Calculated properties

[transition-state theory on r2SCAN+rVV10 (no better than guessing on published processes)] bare Mo(110) versus GaN(0001), with OH on three in four of the top Ga atoms and H2O on the rest, initial uptake of MoCl5 with no inhibitor, precursor at 10 Pa (remark: this method missed its lab check on sticking probabilities; first steps on ideal surfaces, not a film's selectivity; the slab has a lower form; this approach missed its lab check on selectivity; uptake on GaN is rough; uptake on Mo(110) may be too high): log10 of the relative uptake rate on Mo(110) versus GaN at 250 °C = 0.2, log10 of the relative uptake rate on Mo(110) versus GaN at 400 °C = 1.5, log10 of the relative uptake rate on Mo(110) versus GaN at 550 °C = 2.5